Computed values

compound & space group & system & theory & lowest formation energy of an A$_{B}$ + B$_{A}$ antisite defect pair [eV] \\
\hline
MnPtSi & Pnma & elements: metals & r2SCAN & 1.15 \\
Fe2TaGe & Fm-3m & elements: metals & r2SCAN & 1.58 \\